Mo3Ru3Co in R3m by PET-OMat-S (machine-learned potential) → C44 86.26 GPa, Poisson's ratio from the Hill-averaged bulk and shear moduli 0.334, aggregate compressional wave velocity V_P 5.841 km s⁻¹, polycrystalline shear wave velocity 2.917 km s⁻¹, Debye characteristic temperature from elastic data 401.9 K
As2Se3 in C2/m, sheet, 2 layers by MACE-MPA-0+D3(BJ) (machine-learned potential) → cleaving energy 0.35 J m⁻²
Mo6AlPt in Pm-3 by PBEsol → atomic volume 15.1 A^3/atom
MgP2O6 in C2/m by PET-MAD-S 1.6 (machine-learned potential) → atomic volume 11.3 A^3/atom
Bi2O2S in I4/mmm, (100) facet, film thickness 5.7 Å by SCAN → calculated band gap E_g 0.00 eV
Hf5N5O2 in C2/m, neutral missing nitrogen atom (site 3 of 3), pure-element reservoirs, 36-atom supercell by PBE (remark: doubtful) → formation energy E_f 3.47 eV
tetragonal WSi2 in I4/mmm, (001) facet, film thickness 15.7 Å by PBE (remark: doubtful: it includes the strain energy of another functional's geometry) → surface energy σ 2.52 J m⁻²
In2AlPSb2 in Imm2, (010) facet, film thickness 11.0 Å by PBEsol → surface energy σ 0.56 J m⁻²
open-framework Si (Si24) in Cmcm, neutral vacancy (site 1 of 3), pure-element reservoirs, 36-atom supercell by PBE → formation energy E_f 3.50 eV
Mg3ZnSi4N8 in P1 by MACE-MPA-0 (machine-learned potential) → polycrystalline shear wave velocity 5.467 km s⁻¹, Debye characteristic temperature from elastic data 816.9 K
Sr2Ca2InBi in Pmm2 by r²SCAN → density ρ 4.278 g/cm^3, average nearest-neighbour interatomic distance 3.298 Å, Ca–neighbour distance averaged over the 12 closest atoms 3.796 Å, Sr–neighbour distance averaged over the 12 closest atoms 3.823 Å
Sr3LaSi8 in R32, Ga substituting for Si (site 1 of 2), 1 in 16 by r²SCAN → substitution energy -0.39 eV
GeSi2N4 in Imma, carbon substitutional on nitrogen (next to 1 Ge and 3 Si), 1/16 substitution by r²SCAN → net spin magnetization integrated over the cell 1 μ_B, largest single-site spin moment (m_max) 0.335 μ_B
BaNiSe2 in R-3m, neutral missing selenium atom, pure-element reservoirs, 32-atom supercell by PET-OMat-S (machine-learned potential) → formation energy E_f 1.28 eV
Hg4TiGeSe8 in C2, neutral missing selenium atom (site 3 of 4), pure-element reservoirs, 28-atom supercell by r²SCAN → formation energy E_f 1.86 eV
PbSn2SSe2 in P-3m1, (10-10) facet, film thickness 7.3 Å by HSE06 → calculated band gap E_g 0.92 eV